formula  case  theory  remark  result
reaction AlCl₃F* → AlCl₂F* + Cl* on Al-terminated D023-ZrAl₃(110)  -  harmonic transition-state theory on optB88-vdW//rev-vdW-DF2  the same calculation in rev-vdW-DF2 missed its lab check on barriers; no saddle, as the path falls straight to the products  log10 of the forward rate constant in s⁻¹ (200 °C) 13.0; log10 of the forward rate constant in s⁻¹ (300 °C) 13.1; log10 of the forward rate constant in s⁻¹ (400 °C) 13.1; log10 of the backward rate constant in s⁻¹ (300 °C, per site at unit coverages) 8.7
α-gallium mononitride  Be-S pair (Be_Ga–S_N), charge 0, Cs symmetry, local vibrational mode: the 4th highest of 5, mostly of atoms other than the defect's Be, in a phonon gap  r2SCAN meta-GGA  its lab check passed, but had no case like this  harmonic wavenumber 404 cm-1; harmonic wavenumber (³⁴S in place of ³²S at an S 2.14 Å from the defect's Be) 395 cm-1
gaseous Mo(iPrCp)  name: (isopropylcyclopentadienyl)molybdenum  ωB97M-V//ωB97X-D3(BJ)  -  adiabatic electron affinity 0.97 eV
SiF₃-Ge(SiH₃)₃ cluster model of SiGe in the second intermediate state of silicon–germanium bond scission by OH⁻ in water  3 further explicit waters, etchant at 1 mol/L, associative path; at this point: with the bond broken and a new group on the center  ωB97M-V/SMD//B3LYP-D4  -  intrinsic atomic orbital charge on the central Si 2.11 e; intrinsic atomic orbital charge on the leaving Ge -0.61 e; Si-O Wiberg bond order (new bond) 0.89